First-principles data

Q: What does DFT-PBEsol give for BPSe4 (I-4)?
A: The atomic volume is 22.3 Å3/atom.

Q: What does PW91 give for Sc2GaAlN4 (R3m) (on the lattice of Sc2InAlN4)?
A: The theoretical bandgap is 0.79 eV.